Calculated properties

crystal  space group  case  theory  magnetic moment per atom [μB/atom]  measured
Co1 Ni1 Pd2  P3m1, no. 156  in the Fe2CoNi lattice  AM05  0.74  -
Ga2 Mn1 S4  -  ultrathin sheet  DFT-PBE  0.63  -
EuLaZn5Sn  Cmcm  -  PBE+U  0.00  -
Li1 Mn1 O2  Fddd, no. 70  -  RPBE  0.00  -
B1 Fe1 Mn1 O4  Pnma, no. 62  -  DFT-r2SCAN  0.00  -
B1 Cs1 Ni1 O3  P212121, no. 19  -  DFT-r2SCAN  0.00  -
Cr2 S3  R-3, no. 148  [0001] axis strained uniaxially by +2.4%  DFT-r2SCAN  0.00  -
Cr3 O8 Sn1  C2/m, no. 12  -  DFT-PBEsol  0.50  -
O8 Ta3 V1  P2/m, no. 10  -  HSEsol  0.25  -
Ni5 Pt1  Cmmm, no. 65  [001] axis strained uniaxially by +1%  DFT-PBE  0.60  -
Cr8 Mn1 O16 Zn3  C222, no. 21  -  DFT-r2SCAN  0.18  -
Ba2 Fe1 Nb1 O6  I4/mmm, no. 139  -  RPBE  0.50  -
Nb3 O8 V1  Cmmm, no. 65  -  rSCAN  0.33  -
Co3 Pt1  Pm-3m, no. 221  -  DFT-r2SCAN  1.57  -
Ni  Fm-3m, no. 225  -  WC  0.58  saturation moment per atom 0.606 μB (fcc, 0 K)
Mn1 O10 P2 V2  Fdd2, no. 43  -  DFT-r2SCAN  0.47  -